{"compound": "CoNiAl2", "space_group": "P2_1, no. 4", "system": "(001) slab, film 9.1 angstroms in thickness", "method": "r²SCAN", "work function [eV]": 4.46}
{"compound": "Hf2GeSiO8", "space_group": "Imm2, no. 44", "method": "GGA-PBEsol", "volume [Å³ per atom]": 10.6}